hybrid DFT (HSE06) run on SnHgAg2Se4 in I-42m finished: calculated bandgap energy = 0.38 eV
hybrid DFT (HSE06) run on LuCsS2 in P6_3/mmc finished: calculated bandgap energy = 3.09 eV
hybrid DFT (HSE06) run on Ag3Na2Sb5Te10 in C2/m finished: calculated bandgap energy = 0.47 eV
r2SCAN+rVV10 run on full-Heusler TlNa2Sb finished: calculated bandgap energy = 0.75 eV
hybrid DFT (HSE06) run on TiBaSi2O7 in P4bm finished: calculated bandgap energy = 5.25 eV
hybrid DFT (HSE06) run on gallium germanium telluride (GaGeTe) in R-3m finished: calculated bandgap energy = 0.56 eV
hybrid DFT (HSE06) run on TiSrCl6 in R-3 finished: calculated bandgap energy = 3.46 eV
G0W0 with spin-orbit coupling run on Te2SeO7 in Pmn21 finished: calculated bandgap energy = 5.18 eV
GW (G0W0 from r2SCAN) run on K4MgZnO4 in Pbam, start: r²SCAN finished: calculated bandgap energy = 4.86 eV
hybrid DFT (HSE06) run on Ti5MgSb2O16 in Cmmm finished: calculated bandgap energy = 3.48 eV
hybrid DFT (HSE06) run on ordered Rb0.5Na0.5F in R-3m finished: calculated bandgap energy = 7.97 eV
DFT (r2SCAN) run on B2 ScZn in Pm-3m finished: calculated bandgap energy = 0.00 eV
hybrid DFT (HSE06) run on VNa3OS3 in R3m finished: calculated bandgap energy = 2.00 eV
GW (G0W0 from r2SCAN) run on NbLi3S4 in P-43m finished: calculated bandgap energy = 5.07 eV
r2SCAN+rVV10 run on Bi3O2SI3 in P4mm finished: calculated bandgap energy = 0.77 eV
G0W0 with spin-orbit coupling run on Tl3NbS4 in I-43m finished: calculated bandgap energy = 2.96 eV; vs measured: optical gap 2.5 eV (optical transmittance edge)